Simulation summary

## Cu2O (cuprous oxide) [Pn-3m], H(i)-v(O) pair, -1 charge state, C_2v configuration
PBEsol at r2SCAN's lattice results
H–Cu separation averaged over 2 neighbours of the defect's hydrogen atom (72-site supercell, single-k-point sampling): 1.691 Å